Simulation summary

## thorium telluride ThTe in Pm-3m, wavelength: 633, thickness: 10
r²SCAN+rVV10 results
smallest principal plasma frequency ħω_p: 4.38 eV
power reflection coefficient at 633 nm: 42 %
Q_LSP (−ε′/ε″) at 633 nm: 0.00
L*: 67
a* value: 2
yellowness (b*): 14

## sodium actinium bismuth telluride NaAcBi2Te in P4/nmm, wavelength: 633, thickness: 10
r²SCAN+rVV10 results
smallest principal plasma frequency ħω_p: 1.16 eV

## calcium indium nitride CaInN in P4/nmm, wavelength: 633, thickness: 10
r²SCAN+rVV10 results
smallest principal plasma frequency ħω_p: 1.32 eV
power reflection coefficient at 633 nm: 42 %
Q_LSP (−ε′/ε″) at 633 nm: 0.00
L*: 67
a* value: -1
yellowness (b*): 8

## Na3Hg in Fm-3m
r²SCAN results
smallest principal plasma frequency ħω_p: 5.28 eV
solar absorptance of a flat surface: 23 %
Q_LSP (−ε′/ε″) at 800 nm: 1.12
power reflection coefficient at 800 nm: 77 %
visible light transmission (VLT) at 10 nm film thickness: 52 %
difference in %R between polarizations (λ = 800 nm): 0 points

## cesium silver chloride Cs5Ag3Cl4 in P-3m1
r²SCAN results
smallest principal plasma frequency ħω_p: 0.00 eV
solar absorptance of a flat surface: 60 %
Q_LSP (−ε′/ε″) at 633 nm: 0.08
power reflection coefficient at 633 nm: 41 %
visible light transmission (VLT) at 10 nm film thickness: 94 %

## jacutingaite-type HgPd2Se3
r²SCAN results
smallest principal plasma frequency ħω_p: 1.48 eV
visible light transmission (VLT) at 200 nm film thickness: 0.0 %

## strontium manganese nitride Sr3MnN3 in P63/m, wavelength: 800, thickness: 10
r²SCAN results
smallest principal plasma frequency ħω_p: 0.42 eV
principal plasma energy ratio ħω_p,mid/ħω_p,max: 0.15
transparency bandwidth above the lowest plasmon energy: 0.00 eV
power reflection coefficient at 800 nm: 26 %
Q_LSP (−ε′/ε″) at 800 nm: 0.00
L*: 56

## Na-Sr-Pt compound NaSrPt in Pnma, wavelength: 633, thickness: 10
GGA-PBEsol results
smallest principal plasma frequency ħω_p: 2.58 eV
principal plasma energy ratio ħω_p,mid/ħω_p,max: 0.95
power reflection coefficient at 633 nm: 39 %
Q_LSP (−ε′/ε″) at 633 nm: 0.00
L*: 72
a* value: -7

## BaGe3 in Pm-3m, wavelength: 800, thickness: 10
GGA-PBEsol results
smallest principal plasma frequency ħω_p: 4.76 eV
power reflection coefficient at 800 nm: 79 %
Q_LSP (−ε′/ε″) at 800 nm: 0.78
L*: 91
a* value: 0.00
yellowness (b*): 0.00

## strontium antimonide SrSb4 in Im-3m
r²SCAN+rVV10 results
smallest principal plasma frequency ħω_p: 6.79 eV
solar absorptance of a flat surface: 11 %
Q_LSP (−ε′/ε″) at 532 nm: 3.15
power reflection coefficient at 532 nm: 86 %
visible light transmission (VLT) at 10 nm film thickness: 41 %
difference in %R between polarizations (λ = 532 nm): 0 points

## YMgS2 in R-3m
r²SCAN+rVV10 results
smallest principal plasma frequency ħω_p: 2.92 eV
solar absorptance of a flat surface: 57 %
Q_LSP (−ε′/ε″) at 633 nm: 0.00
power reflection coefficient at 633 nm: 28 %

## yttrium magnesium telluride Y2MgTe2 in P4/nmm, wavelength: 633, thickness: 10
GGA-PBEsol results
smallest principal plasma frequency ħω_p: 1.20 eV
power reflection coefficient at 633 nm: 49 %
Q_LSP (−ε′/ε″) at 633 nm: 0.01
L*: 72
a* value: -2
yellowness (b*): 12

## barium iridium oxide Ba2IrO4 in I4/mmm
r²SCAN results
smallest principal plasma frequency ħω_p: 0.26 eV
solar absorptance of a flat surface: 74 %
visible light transmission (VLT) at 200 nm film thickness: 17 %

## Na2Zn in Pnma
r²SCAN+rVV10 results
smallest principal plasma frequency ħω_p: 3.71 eV

## Ba-Mg-Cd compound BaMg2Cd2 in I4/mmm, wavelength: 300, thickness: 10
GGA-PBEsol results
smallest principal plasma frequency ħω_p: 4.90 eV
power reflection coefficient at 300 nm: 59 %
Q_LSP (−ε′/ε″) at 300 nm: 1.15
L*: 85
a* value: -1
yellowness (b*): 8

## CaMg7B2 in P3m1, wavelength: 633, thickness: 10
GGA-PBEsol results
smallest principal plasma frequency ħω_p: 3.54 eV
principal plasma energy ratio ħω_p,mid/ħω_p,max: 1
power reflection coefficient at 633 nm: 89 %
Q_LSP (−ε′/ε″) at 633 nm: 2.95
L*: 95
a* value: 1

## lutetium selenide Lu4Se5 in I4/m
r²SCAN results
smallest principal plasma frequency ħω_p: 3.72 eV
solar absorptance of a flat surface: 58 %
visible light transmission (VLT) at 200 nm film thickness: 18 %

## platinum cadmium germanide Pt4Cd3Ge5 in P-43m, wavelength: 633, thickness: 10
GGA-PBEsol results
smallest principal plasma frequency ħω_p: 5.44 eV
principal plasma energy ratio ħω_p,mid/ħω_p,max: 1
energy width of the hyperbolic regime: 0.00 eV
difference in %R between polarizations (λ = 633 nm): 0 points

## scandium zinc carbide Sc3ZnC in Pm-3m, wavelength: 633, thickness: 10
r²SCAN results
smallest principal plasma frequency ħω_p: 2.36 eV
power reflection coefficient at 633 nm: 38 %
Q_LSP (−ε′/ε″) at 633 nm: 0.00
L*: 73
a* value: -4
yellowness (b*): -11

## BaTaO3 in Pm-3m
r²SCAN results
smallest principal plasma frequency ħω_p: 4.84 eV
solar absorptance of a flat surface: 39 %
visible light transmission (VLT) at 200 nm film thickness: 4 %

## lithium indium iodide LiInI in P-1, wavelength: 570, thickness: 10
r²SCAN+rVV10 results
smallest principal plasma frequency ħω_p: 0.07 eV
transparency bandwidth above the lowest plasmon energy: 0.00 eV
power reflection coefficient at 570 nm: 50 %
Q_LSP (−ε′/ε″) at 570 nm: 0.13
L*: 78
a* value: -3

## Sr-Tl compound SrTl in Pm-3m, wavelength: 633, thickness: 10
r²SCAN results
smallest principal plasma frequency ħω_p: 5.92 eV
lowest plasmon excitation energy: 7.26 eV
transparency bandwidth above the lowest plasmon energy: 0.00 eV
power reflection coefficient at 633 nm: 71 %
Q_LSP (−ε′/ε″) at 633 nm: 1.18
L*: 82

## calcium hafnium sulfide CaHf2S4 in P2/m, wavelength: 633, thickness: 10
GGA-PBEsol results
smallest principal plasma frequency ħω_p: 2.02 eV
transparency bandwidth above the lowest plasmon energy: 0.10 eV
power reflection coefficient at 633 nm: 14 %
Q_LSP (−ε′/ε″) at 633 nm: 0.00
L*: 53
a* value: -2

## Zr2N2Po in P63/mmc
r²SCAN+rVV10 results
smallest principal plasma frequency ħω_p: 1.62 eV
solar absorptance of a flat surface: 64 %
Q_LSP (−ε′/ε″) at 633 nm: 0.00
power reflection coefficient at 633 nm: 30 %

## lithium germanide Li3Ge in Fm-3m, wavelength: 633, thickness: 10
GGA-PBEsol results
smallest principal plasma frequency ħω_p: 5.96 eV
principal plasma energy ratio ħω_p,mid/ħω_p,max: 1
transparency bandwidth above the lowest plasmon energy: 0.75 eV
power reflection coefficient at 633 nm: 74 %
Q_LSP (−ε′/ε″) at 633 nm: 2.85
L*: 54

## strontium gallium nitride SrGaN in P4/nmm
r²SCAN results
smallest principal plasma frequency ħω_p: 1.98 eV
solar absorptance of a flat surface: 59 %
Q_LSP (−ε′/ε″) at 633 nm: 0.00
power reflection coefficient at 633 nm: 40 %
visible light transmission (VLT) at 10 nm film thickness: 63 %
difference in %R between polarizations (λ = 633 nm): 10 points

## Ba-Sr-Al compound BaSrAl4 in F-43m, wavelength: 633, thickness: 10
GGA-PBE results
smallest principal plasma frequency ħω_p: 4.69 eV
power reflection coefficient at 633 nm: 61 %
Q_LSP (−ε′/ε″) at 633 nm: 0.34
L*: 83
a* value: -3
yellowness (b*): 5

## Sr-Pd-Cd compound Sr6PdCd2 in P-62m, wavelength: 633, thickness: 10
GGA-PBEsol results
smallest principal plasma frequency ħω_p: 2.29 eV
power reflection coefficient at 633 nm: 68 %
Q_LSP (−ε′/ε″) at 633 nm: 1.14
L*: 84
a* value: -1
yellowness (b*): 13

## platinum aluminum germanide PtAlGe in Pnma, wavelength: 633, thickness: 10
GGA-PBEsol results
smallest principal plasma frequency ħω_p: 5.16 eV
power reflection coefficient at 633 nm: 56 %
Q_LSP (−ε′/ε″) at 633 nm: 0.44
L*: 75
a* value: 5
yellowness (b*): 4

## Y2SbI2 in P-3m1
r²SCAN+rVV10 results
smallest principal plasma frequency ħω_p: 0.68 eV
solar absorptance of a flat surface: 66 %
Q_LSP (−ε′/ε″) at 633 nm: 0.00
power reflection coefficient at 633 nm: 26 %

## Sr-Bi compound SrBi in Cmcm
r²SCAN results
smallest principal plasma frequency ħω_p: 2.42 eV
solar absorptance of a flat surface: 57 %
Q_LSP (−ε′/ε″) at 555 nm: 0.00
power reflection coefficient at 555 nm: 40 %
visible light transmission (VLT) at 10 nm film thickness: 38 %
difference in %R between polarizations (λ = 555 nm): 16 points

## lithium hafnium sulfide LiHfS2 in R-3m
r²SCAN+rVV10 results
smallest principal plasma frequency ħω_p: 1.90 eV
solar absorptance of a flat surface: 54 %
Q_LSP (−ε′/ε″) at 633 nm: 0.00
power reflection coefficient at 633 nm: 38 %